Calculated properties

amorphous InGaZnO4 of low density (5.24 g/cm³), Ga atom (bonded to 4 O; 3.37 Å from the defect) at interstitial H (charge -1; as H on metal; nearest metals Ga at 1.6 Å, Zn at 1.7 Å, In at 3.3 Å, Ga at 3.4 Å and In at 3.4 Å) by LAK on r2SCAN geometries (remark: such values missed their lab check; a learned potential made the glass; usually not the lowest form at this charge) -> quadrupole interaction constant C_Q of the ⁷¹Ga nucleus -13.1 MHz